Calculated properties

r2SCAN+rVV10 run on HfRuTaO7 [Cc] finished: formation enthalpy = -2.58 eV atom⁻¹
DFT-r2SCAN run on monoclinic GeMoO₄ [Pc] finished: formation enthalpy = -1.95 eV atom⁻¹
DFT-r2SCAN run on orthorhombic ordered K₀.₅Na₀.₅Ba₀.₅Sr₀.₅Ir₃Ge₃ [Pmm2] finished: formation enthalpy = -0.57 eV atom⁻¹
DFT-r2SCAN run on triclinic Au₅BO₄ [P1] finished: formation enthalpy = -0.52 eV atom⁻¹
r2SCAN+rVV10 run on tetragonal ZrNi₂S₄ [P4₁22] finished: formation enthalpy = -0.97 eV atom⁻¹
r2SCAN+rVV10 run on monoclinic VMn₂S₄ [P2/m] finished: formation enthalpy = -1.08 eV atom⁻¹
r2SCAN+rVV10 run on Ti2AuZnSb3 [P4/mbm] finished: formation enthalpy = -0.29 eV atom⁻¹
DFT-r2SCAN run on orthorhombic Ga₂Os₂Th₂La [Immm] finished: formation enthalpy = -0.49 eV atom⁻¹